| Compound | Case | Functional | Remark | Infrared band strength per cell for out-of-plane polarisation [km/mol] |
|---|---|---|---|---|
| amorphous SiO₂ surface with 2.1 trimethylsiloxy and 2.1 OH groups per nm² | band of the antisymmetric deformation of CH3 bonded to Si (18 modes per cell), cell area 1.5 nm² | PBEsol | not checked against measurements; one small patch, and a learned potential made the glass | 14 |
| clean Si(001)-2×1 | band of the bend of GeH bonded to three Si (2 modes per cell) at the reacting site after the step SiH4(g) → SiH3* + H* (at neighbouring atoms of two dimers in one row (bare Ge and bare Ge)), 2.4 nm² cell | PBEsol | not checked against measurements; the product may have lower forms | 0.0 |
| β-Si₃N₄(0001) with 6.0 NH₂/nm² and 6.0 NH/nm² | band of the symmetric Si-C stretch of CH3 bonded to Si (mixed with the Si-N stretch of N bonded to two C and Si; one mode per cell) at the reacting site after the step N-H* + SiMe2(NMe2)2 → N-SiMe2(NMe2)* + HNMe2, cell area 1.5 nm² | rev-vdW-DF2 | not checked against measurements; the product may have lower forms | 1.2 |
| Ge(100)-(2×1) surface made up of H–Ge–Ge–OH dimers with all OH groups on one side of the row | band of the Si-O stretch of O bonded to Ge and Si (mixed with the Ge-O stretch of O bonded to Ge and Si; one mode per cell) at the reacting site after the step O-H* + SiMe3(NMe2) → O-SiMe3* + HNMe2, cell area 1.3 nm² | PBEsol | not checked against measurements; the product may have lower forms | 160 |